We ran PBEsol on a (100)-oriented monoclinic CoGe surface (C2/m) (film thickness 17.1 Å) and found that its surface energy is 2.02 J/m².
When the (110) surface of HfSiO4 (F-43m) (8.7 Å film) is calculated with PBE (remark: doubtful: it includes the strain energy of another functional's geometry), the surface energy is 1.57 J/m².
We ran PBE on a (001)-oriented B33 ZrNi surface (Cmcm) (film thickness 10.2 Å) and found that its surface energy is 1.85 J/m².
When a (101̄0)-oriented C14 ZrAl₂ surface (P6₃/mmc) (film thickness 13.7 Å) is calculated with PBEsol, the surface energy is 1.84 J/m².
When the (010) surface of PtNiSi2 (Pmc21) (17.6 Å film) is calculated with LDA (remark: doubtful: it includes the strain energy of another functional's geometry), the surface energy is 2.57 J/m².
We ran SevenNet-0 (machine-learned potential) on the (10-10) surface of TiMoN2 (P-3m1) (9.8 Å film) and found that its surface energy is 1.11 J/m².
We ran MACE-MPA-0 (machine-learned potential) on a (100)-oriented ScGaO₃ surface (C2/m) (film thickness 12.7 Å) and found that its surface energy is 0.54 J/m².
We ran r2SCAN on a (112̄0)-oriented In₃P₂As surface (P3m1) (film thickness 8.4 Å) and found that its surface energy is 0.64 J/m².
We ran PET-OMAD-S (machine-learned potential) on a (001)-oriented MoSi2-type Hf₂Cu surface (film thickness 16.5 Å) and found that its surface energy is 2.28 J/m².
When the (110) surface of IrO2 (P42/mnm) (9.5 Å film) is calculated with MACE-MPA-0 (machine-learned potential), the surface energy is 1.29 J/m².
We ran PET-MAD-S 1.6 (machine-learned potential) on a (110)-oriented zinc blende GaBi surface (film thickness 13.4 Å) and found that its surface energy is 0.41 J/m².
We ran PBE on a (111)-oriented NiAs₂ surface (Fm3̄m) (film thickness 10.2 Å) and found that its surface energy is 0.56 J/m².